{"compound": "Sr4AuAg3", "space_group": "Pmm2", "method": "DFT-PBEsol", "remark": "doubtful: it relaxed to a cell whose proportions differ from the given one's by over 8%", "bulk modulus [GPa]": 35}